DFT results

When the band of the bend of H bonded to two Si (mixed with the bend of SiH bonded to two Ge; the higher in wavenumber of 2 such; one mode per cell) at the reacting site after the step H* + H* → H2(g) (with both atoms from the first of two neighbouring top atoms that aren't dimerised (SiH-H and SiH-H); each site atom also has an outer H) on H-covered Ge(001)-2×1, with its top layer of Si (slab model with a cell area of 2.6 nm²) is calculated with r2SCAN+rVV10 (remark: the product may have lower forms), the relative weight of the specified vibration in the band is 50 %.
We ran scalar-relativistic r2SCAN on a pair of neutral Sn and Tl atoms in vacuum (lowest electronic state located, positive if the negative end points away from Tl) and found that its dipole moment at a separation of 0.9 Å is -1.58 D, its dipole moment at a separation of 1 Å is -1.76 D, its dipole moment at a separation of 1.1 Å is -0.45 D, its dipole moment at a separation of 1.2 Å is -0.20 D, its dipole moment at a separation of 1.3 Å is -0.01 D and its dipole moment at a separation of 1.4 Å is 0.26 D.
We ran r2SCAN+rVV10 on zinc blende ZnO co-doped with 8.33% Li and 8.33% Ga on the cation sites (fully relaxed, single Zn40Li4Ga4O48 SQS) and found that its ECN(O) is 3.9 and its mean bond distance of O to its bonded neighbours is 1.951 Å.
We ran ωB97X-D3(BJ) on the gas-phase reaction Zr(N(CH3)2)4 + Si(OH)(NH2)3 → Zr(OSi(NH2)3)(N(CH3)2)3 + HN(CH3)2 (second reactant: a molecular model of a silanol on nitride; surface modeled: silicon nitride) (remark: the new group bends back onto the metal, which a surface may not allow) and found that its reaction entropy ΔSr (298 K, 1 bar) is -27.3 J/(mol K) and its ZPE contribution to the enthalpy of reaction is 7.9 kJ/mol.
When a Ga atom (neighbours O at 1.82, 1.83 and 1.84 Å; H at 1.67 Å; nearest metal Ga at 3.18 Å; 1.67 Å from the defect) at an O vacancy holding one H (charge +1; as H on metal; the missing O was bonded to 2 In and 1 Ga; nearest metals Ga at 1.9 Å, In at 2.1 Å, In at 2.5 Å, Ga at 3.3 Å and In at 3.7 Å) in a-InGaZnO4 at a low density of 4.75 g/cm³ is calculated with LAK on r2SCAN geometries (remark: such values missed their lab check; a learned potential made the glass), the C_Q(⁷¹Ga) is 18.9 MHz and the EFG asymmetry parameter η is 0.35.
When Cu on Si's site in diamond cubic Si in Fd-3m (charge +1, spin 1, about C3v symmetry, nucleus: Cu with 4 Si at 2.35 to 2.42 Å, part of the defect and with the most spin) is calculated with hybrid DFT (HSE06) (remark: transition-metal guests' couplings missed their lab check; the ground state is unsure; much of the isotropic part may be the PAW potential's error; the orbital term is left out, and may be large), the isotropic ⁶³Cu HFCC is -55.5 MHz.
When the tetragonal P42/nmc phase of Hf0.5Zr0.5O2 with Y (6.25% of cation sites) and Ga (6.25% of cation sites), charge-balanced by vacancies on 3.12% of the O sublattice (fully relaxed, single Hf14Zr14Y2Ga2O62 SQS) is calculated with DFT-PBEsol (remark: not checked against measurements), the shortest lattice parameter of the pseudocubic cell is 5.069 Å, the intermediate pseudo-cubic cell parameter is 5.080 Å and the largest pseudocubic lattice parameter is 5.140 Å.
When the CCCHCO* fragmentation step giving CHCC* + CO* on an Ru(10-11) slab is calculated with RPBE//rev-vdW-DF2, the activation energy (Ea) relative to the adsorbed reactant state is 0.27 eV.
We ran ωB97M-V/SMD//B3LYP-D4 with no outer waters on the water-solvated [WOCl(OH)2(H2O)2] complex (spin-1/2, in a distorted octahedral environment) and found that its W–Cl Wiberg BO is 0.58, its Wiberg bond index (WBI) of the W–oxo bond is 1.80, its minimum W–OH Wiberg bond order is 0.74, its greatest Wiberg bond index from W to a hydroxido ligand is 0.79, its lowest W–O(H2O) WBI is 0.20 and its largest W–water Wiberg bond order is 0.32.
We ran rev-vdW-DF2 on the reaction CH2CHCHCHO* → CH2CHCHCO* + H* on Rh(111) and found that its breaking C-H bond distance at the TS is 1.49 Å, its imaginary frequency of the transition state (magnitude, rigid slab) is 685 cm⁻¹, its net QTAIM charge on the adsorbate in the transition state is -0.43 e and its ZPE(TS) − ZPE(reactant state) is -0.13 eV.
When the reaction Si-O + H2O → Si-OH + H-O of one molecule with one Si-O bond in amorphous ZrSiO4 (at one 1.64 Å bond picked for a low transition state, with the attacked Si bonded to 4 O, and the leaving O to 1 Si and 2 Zr at angles of 100° and 137° to the bond) is calculated with rev-vdW-DF2 on r2SCAN+rVV10 geometries (remark: not checked against measurements; a learned potential made the glass; other bonds change too; the search is unsure in glasses with a metal), the energy of the unreacted molecule adjacent to the bond vs. the isolated molecule and guest-free glass is -1.04 eV.
When Ge–Ge bond cleavage by water in the Ge cluster model GeH(GeH3)2-GeH3 in the aqueous phase (direct pathway with no adduct intermediate, in pure water, 3 extra water molecules treated explicitly) is calculated with ωB97M-V/SMD//B3LYP-D4 (remark: this method missed its lab check; rough, as its top isn't a saddle; ωB97M-V's barriers for Ge and SiGe are far above those from measured etch rates), the gas-phase electronic contribution to the activation free energy at 25 °C is 314.7 kJ/mol, the implicit solvation term in ΔG‡ (25 °C) is -172.1 kJ/mol, the vibrational zero-point term in the activation Gibbs energy at T = 25 °C is -4.6 kJ/mol, the thermal enthalpy component of the free energy barrier at 25 °C is 2.7 kJ/mol and the entropic contribution (−TΔS‡) to the Gibbs free energy of activation at 25 °C is 36.1 kJ/mol.
We ran rev-vdW-DF2 on CH2CF2 adsorbed on Ir(111) (remark: this method missed its lab check on binding energies) and found that its harmonic-oscillator adsorption free energy at 10 Pa, 200 °C is -0.14 eV, its harmonic-oscillator adsorption free energy at 10 Pa, 300 °C is 0.13 eV and its harmonic-oscillator adsorption free energy at 10 Pa, 400 °C is 0.39 eV.
When a surface Cu atom (bonded to 9 Cu, and to O of the adsorbate; 0.1 Å above the adsorbate-free surface's top heavy atom; one of 2 alike) beside intact adsorbed hexafluoroacetylacetone (enol) on clean (111) surface of copper (surface concentration Γ = 1.14 nm⁻²) is calculated with r2SCAN on r2SCAN+rVV10 geometries, the Bader atomic charge q(Cu) in the electronic ground state is 0.20 e and the final-state Bader charge of Cu, including the core-hole charge is 0.69 e.
When B2 PdAl in Pm-3m, #221 (DFT-r2SCAN optimised crystal structure) is calculated with HSE06 + Boltzmann transport with a constant mean free path (remark: the same calculation in r2SCAN missed its lab check), the apparent carrier density 1/(e·abs(⟨RH⟩)) at 295 K is 9.52 ×10²² cm⁻³ and the Hall-effect mobility at 295 K per nm of carrier mean free path is 0.809 cm²/(V s).
When V7Al45 in C2/m, #12 is calculated with rev-vdW-DF2, the E_f is -0.16 eV per atom.